Simulation summary

## rhombohedral Sc<sub>4</sub>RhCu<sub>2</sub>Ga (R-3m), (10-10) surface, 6.6 Å film
BLYP results
density of states within about 0.2 eV of the Fermi level: 0.697 states/eV per atom

## orthorhombic Pt<sub>5</sub>NiAs (Pmmm), substitutional Ge on the As site (GeAs), 1 in 4
DFT-r2SCAN results
remark: doubtful: the run may have ended in a false, metastable or unconverged electronic or spin state
substitution energy: -0.74 eV

## orthorhombic NiPd<sub>4</sub>Ag<sub>3</sub> (Fmmm)
DFT-r2SCAN results
net magnetic moment: 0.15 μB/atom

## Mo4S5SeTe2 (Pm), neutral S vacancy (site 3 of 5), 24-atom cell
HSE06+D3(BJ) results
calculated gap between filled and empty levels: 0.000 eV

## monoclinic CaZr<sub>5</sub>N<sub>6</sub> (C2/m), (010) surface, 14.6 Å film
DFT-r2SCAN results
surface energy: 3.19 J/m2

## monoclinic Ba<sub>3</sub>Cu<sub>2</sub>Si<sub>4</sub> (C2/m), (110) surface, 7.7 Å film
DFT-r2SCAN results
mean distance to the nearest neighbour: 2.590 Å
distance between the film's outermost nuclei: 6.645 Å
shortest distance between two atoms: 2.283 Å

## trigonal La<sub>2</sub>PdAl<sub>6</sub> (P-3m1), (10-10) surface, 10.5 Å film
DFT-HSE06 results
calculated band gap: 0.00 eV

## L12 FePt<sub>3</sub> (Pm-3m), substitutional Si on the Fe site (SiFe), 1 in 8
DFT-r2SCAN results
remark: not the ground state
substitution energy: 0.00 eV

## orthorhombic Zr<sub>2</sub>V<sub>3</sub>IrGa<sub>2</sub> (Imm2)
DFT-HSE06 results
calculated band gap: 0.00 eV

## monoclinic ordered Sn<sub>0.5</sub>Ge<sub>0.5</sub> (Cm), substitutional Bi on the Ge site (BiGe) (site 4 of 4), 1 in 16
DFT (LDA) results
density of states within about 0.4 eV of the Fermi level: 0.195 states/eV per atom

## Mn2Fe5Al (I4/mmm), (100) surface, 7.7 Å film
DFT-PBEsol results
net magnetic moment: 1.47 μB/atom

## cubic Rb<sub>2</sub>KCoH<sub>6</sub> (Fm-3m), neutral vacancy on the H sublattice (VH), 40-atom cell, from the pure elements
DFT-PBEsol results
formation energy: 1.33 eV

## TaVN (P3m1), Nb substituting for Ta, 1 in 9
rev-vdW-DF2 results
density of states within about 0.4 eV of the Fermi level: 0.532 states/eV per atom

## monoclinic WO<sub>3</sub> (P2<sub>1</sub>/c), substitutional Co on the W site (CoW) (site 1 of 2), 1 in 8
DFT-HSE06 results
calculated widest gap near the Fermi level: 2.230 eV
calculated gap between filled and empty levels: 2.230 eV
net spin moment of the cell: 3 μB
largest spin moment on one atom: 0.684 μB
observed: undoped WO3 (P21/c): band gap = 2.6 eV

## orthorhombic Mg<sub>4</sub>N<sub>2</sub>HF (Imma)
SCAN+rVV10 results
formation energy: -1.35 eV/atom

## Cu2Al3 (P-3m1), V substituting for Al (11-fold site), 1 in 18
DFT (LDA) results
remark: doubtful: it includes the strain energy of another functional's geometry
substitution energy: 0.93 eV